First-principles data

formula; symmetry; theory; remark; energy of mixing ΔE_mix (reference states: Ni3C and Pd3C, both in space group R-3c) [meV atom⁻¹]
Pd5NiC2; C2; BEEF-vdW; doubtful: it includes the strain energy of another functional's geometry; 25.42